1. Na3CaYS4 in P-43m: r²SCAN length of lattice vector a 6.255 angstrom, theoretical density 2.213 g/cm3, ⟨d_NN⟩ 2.698 angstrom, average distance from Na to its 4 nearest neighbors 2.720 angstrom